{"compound": "H_i in a-Al-Sn-Zn-O (Al:Sn:Zn = 1:2:4)", "method": "HISS", "remark": "a learned potential made the glass; not checked against measurements; leaves out levels buried in the valence band; some of its traps are shallow in r2SCAN, and may ionise in a larger cell", "std. dev. over sites of the occupied Kohn-Sham defect eigenvalue, charge -1, hydroxyl adjacent to two trapped electrons [eV]": 0.58}